Computed values

- C3 Ge1 Si3 Sn1 (No. 156), (11-20) biaxial strain, ε∥ = +2.4%, ε⊥ = 0: PBE density of states within about 0.2 eV of the Fermi energy 0.153 states/eV per atom, mean in-plane normal stress in the tension-positive convention 7.357 GPa
- Al2 As1 Ga4 P5 (No. 25), P = 2 GPa: PBE theoretical minimum vertical band gap 1.604 eV
- LaFePtGa2 (I-4m2): MACE-MPA-0 (machine-learned potential) (remark: without LO-TO splitting) highest phonon wavenumber at q = 0 (without LO–TO splitting) 192 1/cm
- Si2 Sn1 (No. 139): GFN1-xTB (tight binding) cell volume per atom 17 Å3/atom
- KTiH3 (Pm-3m): PBE (remark: not the ground state) maximum local spin moment 1.014 μ_B
- Cd5 S5 Se1 Zn1 (No. 3): r2SCAN minimum first-shell coordination distance d_min of Zn 2.353 Å, first-shell Zn bond distance (max.) 2.359 Å
- Ge1 O4 Si1 (No. 4), +1.6% equibiaxial strain in (001): revPBE+D3(BJ) (remark: doubtful) hole eff. mass (directional harmonic avg.) 2.857 m_e
- O6 Pb2 Sn1 Ti1 (No. 25): LDA theoretical minimum vertical band gap 1.801 eV
- Ge2 Si2 Sn1 (No. 160), P = 2 GPa: GFN1-xTB (tight binding) cell volume per atom 24 Å3/atom
- Ba2BiTaO6 (Pmm2): PBEsol (remark: doubtful: it includes the strain energy of another functional's geometry) formation energy -2.5 eV per atom
- hafnia, ultrathin sheet: HSE06@PBE theoretical E_gap 6.7 eV
- Ge2 O10 Zr3 (No. 139), P = 1.5 GPa: PBE theoretical E_gap 0.0 eV